Computed values

| Compound | Symmetry | Case | Theory | Electronic density of states near the Fermi level (within about 0.4 eV) [states/eV per atom] | Total energy per atom referenced to zero strain [meV/atom] | Mean in-plane normal stress in the tension-positive convention [GPa] |
|---|---|---|---|---|---|---|
| Ge11C | P3m1, trigonal | -0.8% biaxial strain in the (0001) plane | GFN1-xTB (tight binding) | 0.135 | 1.338 | -1.286 |